BaSrMgP<sub>2</sub> [Cmc2<sub>1</sub>, No. 36]
functional: r2SCAN + spin-orbit coupling
undoped Seebeck coefficient (a, 600 K): -694 μV/K
undoped Seebeck coefficient (b, 600 K): -363 μV/K
undoped Seebeck coefficient (c, 600 K): 73 μV/K